First-principles data

## bare amorphous Al2O3, surface O atom (bonded to H and 2 Al; donating an H bond to O; 0.2 Å below the adsorbate-free surface's top heavy atom) beside reacted EtOH (split into C2H5O (on Al) and H (on O)), coverage 0.90 per nm²
r²SCAN on r²SCAN+rVV10 geometries results
remark: one small patch, and a learned potential made the glass; other products may be lower
Bader charge of O (ground state): -1.54 e
Bader charge of O (with the core hole, counting its charge): -0.89 e

## OH-terminated m-ZrO2(001) (7.5 bridging OH nm⁻²), surface O atom (bonded to 2 Zr, and to Al of the adsorbate; 0.2 Å below the adsorbate-free surface's top heavy atom) beside the adsorbed product of the step O-H* + AlCl3 → O-AlCl2* + HCl, θ = 0.93 nm⁻²
r²SCAN on r²SCAN+rVV10 geometries results
remark: the product may have lower forms
Bader charge of O (ground state): -1.42 e
Bader charge of O (with the core hole, counting its charge): -0.85 e

## OH-terminated m-HfO2(001) (7.6 bridging OH nm⁻²), surface O atom (bonded to H and 2 Hf, and to Zn of the adsorbate; 0.2 Å above the adsorbate-free surface's top heavy atom) beside the adsorbed product of the step O-H* + ZnEt2 → O-ZnEt* + C2H6, θ = 0.95 nm⁻²
r²SCAN on r²SCAN+rVV10 geometries results
remark: the product may have lower forms
Bader charge of O (ground state): -1.33 e
Bader charge of O (with the core hole, counting its charge): -0.83 e

## bare α-quartz SiO2(0001) surface closed by Si–O–Si bridges, surface O atom (bonded to Si, and to Hf of the adsorbate; 1.5 Å above the adsorbate-free surface's top heavy atom) beside the adsorbed product of the step Hf(NEtMe)4 → Hf(NEtMe)3* + NEtMe*, θ = 0.70 nm⁻²
r²SCAN on r²SCAN+rVV10 geometries results
remark: the product may have lower forms
Bader charge of O (ground state): -1.43 e
Bader charge of O (with the core hole, counting its charge): -0.83 e